First-principles data

Crystal & Space group & Case & Theory & Remark & Result \\
\hline
La2AlInO6 & R-3 & - & G0W0+BSE & - & 589 nm reflectivity 13.07 %; refractive index at a wavelength of 589 nm 2.133 \\
Au₅ScS₄ & #2 & - & PET-MAD-S 1.6 (machine-learned potential) & without LO-TO splitting & highest optical phonon frequency at Γ 362 cm-1 \\
LiAgPb₂Te₂F₂ & #115 & - & PET-MAD-S 1.6 (machine-learned potential) & - & E_form -1.31 eV per atom \\
AuCu & #221 & +1.2% biaxial strain parallel to (001) & r2SCAN & doubtful: the k-mesh, or the interpolation on it, may be too coarse & strain energy -1.296 meV per atom \\
BaSrCd2 & R3m & - & r2SCAN+SOC & - & atomic volume 42.5 A^3/atom \\
YCdAsO & #129 & constrained to the YZnAsO lattice & r2SCAN & - & G_VRH 54.51 GPa; E_Hill 141.4 GPa; stiffness matrix element C11 225.8 GPa; stiffness matrix element C12 87.86 GPa; stiffness matrix element C13 73.04 GPa \\
Bi₂SbS₄ & #74 & - & HSE06 & - & average DOS within approximately ±0.4 eV of the Fermi level 0.280 states/eV per atom \\
Hf₃PtS₄Te₄ & #160 & constrained to the Re₃PtS₄Te₄ lattice & r2SCAN & - & average DOS within approximately ±0.4 eV of the Fermi level 0.192 states/eV per atom \\
NiCo6Ag & P4/mmm & - & EAM (force field) & - & atomic volume 12.0 A^3/atom \\
Ti6NbAl5 & Cmmm & +2.4% biaxial strain in the (010) plane & rVV10 & - & average DOS within approximately ±0.4 eV of the Fermi level 0.934 states/eV per atom \\
SrAl₂P₂ & #194 & - & LDA & - & G_VRH 44.99 GPa; E_Hill 110.8 GPa; stiffness matrix element C11 134.1 GPa; stiffness matrix element C12 39.67 GPa; stiffness matrix element C13 35.63 GPa; stiffness matrix element C33 129.3 GPa \\
W₂Ru₃Ni & #8 & - & AM05 & doubtful: it includes the strain energy of another functional's geometry & E_form 0.16 eV per atom \\